Computed values

According to DFT-PBEsol, Hg1 Pb2 S6 Sn3 (space group No. 12) has an average nearest-neighbor distance at the 6-coordinate Hg site of 2.834 angstrom. According to DFT-PBEsol, ordered Sn2HgS1.5Te1.5 (space group No. 6) has an average nearest-neighbor distance at the 6-coordinate Hg site of 3.233 angstrom. According to DFT (r2SCAN), Hg4 Pb1 S3 Se2 (space group No. 12) has an average nearest-neighbor distance at the 6-coordinate Hg site of 2.833 angstrom. At the DFT-PBEsol level, HgPb2SnS4 (space group C2/m) shows an average nearest-neighbor distance at the 6-coordinate Hg site of 2.800 angstrom.